Calculated properties

formula & system & theory & remark & result \\
\hline
otherwise hydrogen-terminated Si(001)-2×1 surface & reaction SnH2* → Sn* + H2(g) (elimination from an adsorbed fragment; the group's H leaves with one of its own H atoms) bridging neighbouring atoms of two dimers in one row (Si and Si), in-plane supercell area of 2.36 nm² & rev-vdW-DF2//r2SCAN+rVV10 & not checked against measurements & activation energy 1.42 eV; E_a,rev (from adsorbed products) 1.07 eV \\
α-cristobalite SiO2(101) with 4.9 single silanols per nm² & etch step (*O)3Si(CF3) + H2O(g) → (*O)3Si(OH) + CHF3(g) (H2O replacing CF3), 1.63 nm² cell & HSE06-D3(BJ)//r2SCAN+rVV10 & r2SCAN+rVV10 missed its lab check on barriers; a higher saddle may lie on the way & activation barrier relative to the adsorbed reactants 1.71 eV; E_TS (relative to separated reactants) 1.17 eV; reverse barrier height measured from the adsorbed product state 2.93 eV \\